Simulation summary

At the r2SCAN with HSE06 band edges level, a phosphorus-for-nitrogen substitution (P_{N}) in yttrium carbodiimide (space group C2/m) (4i site, fractional coordinates 0.01, 0, 0.24, in equilibrium with the competing phases the host would decompose into) (remark: further charges may be stable) shows a formation energy with Fermi level at valence band top (charge +4) of 1.57 eV, a formation energy with Fermi level at valence band top (charge +3) of 2.12 eV, a formation energy with Fermi level at valence band top (charge +2) of 1.96 eV, a formation energy with Fermi level at valence band top (charge +1) of 3.00 eV and a formation energy with Fermi level at valence band top (charge 0) of 4.16 eV.